DFT results

1. bare amorphous InGaZnO4, etch step *GaBr2 + HBr(g) → *GaBr2-Br + H (on 1 Br) (HBr splitting its H-Br bond; once the site has reacted with 2 HBr), at a site with one Ga that starts bonded to O at 1.86, O at 1.96, O at 2.01, O at 2.03 and Br at 2.36 Å, 1.16 nm² cell: r2SCAN+rVV10 (remark: one patch of a glass that a learned potential made; the reference surface relaxed to a lower form; the site starts with other ligands than the equation's) energy of the highest occupied state of the initial slab, referenced to vacuum -6.82 eV, E_LUMO − E_vac of the slab before reaction -5.08 eV, change in surface-normal dipole per cell with products adsorbed vs. the pre-reaction surface (outward positive) 0.11 e Å